β-Si3N4(0001) terminated with 6.0 NH2 and 6.0 NH groups per nm², reaction N-MoF5* + NH3 → N-MoF4(NH2)* + HF (co-reactant's ligand exchange; following N-H* + MoF6 → N-MoF5* + HF; the grafted Mo is bonded to one N of the surface; one surface proton has also moved), 1.50 nm² cell by RPBE//r2SCAN+rVV10 (remark: not checked against measurements) -> adsorption energy of the reactant before it reacts (negative values mean binding) 0.04 eV, energy of the separated products relative to the separated reactants 0.80 eV, E(separated products, best site found) − E(separated reactants) 0.88 eV, reaction energy to the adsorbed product state, referenced to the separated reactants, before desorption 0.59 eV, energy cost of desorbing the gaseous product from the surface 0.21 eV
stepped 4H-SiC(000-1) surface with bilayer steps, H-terminated except at the reaction site, reaction SiHCl3(g) → SiCl3* + H* (dissociative adsorption) at two neighbouring atoms of a step's edge (bare Si and bare Si), 2.62 nm² cell by ωB97M-V//r2SCAN+rVV10 (remark: not checked against measurements; a structure isn't fully relaxed; its electronic state is in doubt) -> adsorption energy of the reactant before it reacts (negative values mean binding) -0.46 eV, product energy referenced to the separated reactants -3.54 eV
α-cristobalite SiO2(101) with 4.9 single Si-OH groups per nm², reaction O-H* + Hf(MeCp)2Me(OMe) → O-Hf(MeCp)2Me* + MeOH (first ligand exchange), 1.63 nm² cell by ωB97M-V//r2SCAN+rVV10 (remark: not checked against measurements) -> adsorption energy of the reactant before it reacts (negative values mean binding) -1.18 eV, energy of the separated products relative to the separated reactants -0.81 eV, E(separated products, best site found) − E(separated reactants) -0.94 eV, reaction energy to the adsorbed product state, referenced to the separated reactants, before desorption -1.50 eV, energy cost of desorbing the gaseous product from the surface 0.69 eV
H-terminated Si(001)-(2×1) with nonrebonded SB steps, reaction SnCl4(g) + H* → SnCl3* + HCl(g) (exchange with a surface group; the two bonds swap partners) at a surface Si atom at a step's edge, 4.73 nm² cell by r2SCAN+rVV10 (remark: not checked against measurements) -> adsorption energy of the reactant before it reacts (negative values mean binding) -0.37 eV, energy of the separated products relative to the separated reactants 0.03 eV, reaction energy to the adsorbed product state, referenced to the separated reactants, before desorption -0.25 eV, energy cost of desorbing the gaseous product from the surface 0.27 eV
otherwise H-saturated Si(001)(2×1), reaction SiHCl(g) → SiHCl* (addition to dangling bonds; the Si atom bridges the two sites) at the two atoms of one dimer (bare Ge and bare Ge), 2.36 nm² cell by r2SCAN+rVV10 (remark: not checked against measurements; one of the step's bonds has already formed) -> adsorption energy of the reactant before it reacts (negative values mean binding) -1.98 eV
hydroxylated monoclinic HfO2(001), with 7.6 bridging OH per nm², reaction O-H* + WF6 → O-WF5* + HF (first ligand exchange), 1.06 nm² cell by HSE06-D3(BJ)//r2SCAN+rVV10 (remark: not checked against measurements) -> ΔE_ads of the pre-reaction complex (negative when bound) -1.57 eV, reaction energy at the best site found, after byproduct desorption and relative to the separated reactants -1.42 eV
bare bixbyite In2O3(111), reaction HfCl4 → HfCl3* + Cl* (dissociative adsorption), 1.78 nm² cell by ωB97M-V//r2SCAN+rVV10 (remark: not checked against measurements; other bonds change too) -> adsorption energy of the reactant before it reacts (negative values mean binding) -2.93 eV, product energy referenced to the separated reactants -3.00 eV